Computed values

| Formula | Symmetry | Case | Theory | Remark | Result |
|---|---|---|---|---|---|
| LaW2SbO9 | C2/c, #15 | - | r²SCAN | - | B_0 43 GPa |
| CaY4N4 | P2/m, #10 | O in dilute solid solution | r²SCAN | - | heat of solution of oxygen on the nitrogen sublattice -8.15 eV; solution energy of O on the N site at saturation -1.21 eV; volume change per O atom substituting for N -4.3 Å³ |
| Sc15N17 | P4/nmm | (001) surface | r²SCAN+rVV10 | - | ionization potential 3.90 eV |
| ThSn2S4 | I4/mmm, #139 | - | HSE06+D3 | - | calculated band gap E_g 0.42 eV |
| CaMgSe2 | R-3m | - | r²SCAN+rVV10 | - | E_b (hydrogenic donor) 48.5 meV; hydrogenic donor radius 11.1 Å; static permittivity ε_s in the screened Coulomb potential of a point charge 13.1 |
| YIn15N16 | I-43m, #217 | - | r²SCAN+rVV10 | - | mean atomic volume 15.6 A^3/atom |
| orthorhombic SrSnO3 | Pnma | (121) surface | r²SCAN | - | E_surf 1.40 J m⁻² |
| ZrIrBe | P-62m, #189 | - | r²SCAN | - | magnetization M 0.00 μ_B/atom |
| CaMg2As2 | P-3m1, #164 | - | r²SCAN | - | calculated band gap E_g 1.67 eV |
| Li3InV2O8 | P1, #1 | - | r²SCAN | - | mean atomic volume 13.3 A^3/atom |
| HgZn2S3 | Fdd2, #43 | - | the study of doping limits (r²SCAN, against HSE06's band edges) | - | n-type doping limit (E_CBM − E_F) 0.08 eV; lowest Fermi level attainable by p-type doping, referenced to the VBM -0.08 eV; min(n-type doping limit below CBM, p-type doping limit above VBM) -0.08 eV |
| ThCr2Si2-type SrCo2Si2 | I4/mmm, #139 | - | r²SCAN | - | E_form -0.46 eV atom⁻¹ |
| SmOI | P4/nmm, #129 | - | the free ion's multiplets | - | 300 K effective moment of the f-block ion in the free-ion limit 1.6 μ_B |
| distorted antiperovskite Ca3AsN(010) surface | - | - | r²SCAN | may be polar | E_surf 1.11 J m⁻² |
| ErCuZn2O4 | P-3m1, #164 | - | HSE06 | 4f levels left out | calculated smallest direct band-gap energy E_g,dir 3.53 eV |
| CsCuTiTe3 | Cmcm, #63 | - | a learned potential, on slabs that it relaxed and DFT didn't | - | area-weighted surface energy of the Wulff shape (MLIP-relaxed slabs, no DFT relaxation) 0.38 J m⁻²; percentage area of the dominant form in the equilibrium habit, from slabs optimised with a machine-learned interatomic potential and not DFT 21 %; flatness of the Wulff polyhedron based on surface slabs relaxed only with a machine-learned force field 1.1; Wulff shape elongation (MLIP-relaxed slabs, no DFT relaxation) 1.04; ECS sphericity from MLFF-relaxed slabs without DFT relaxation 0.94 |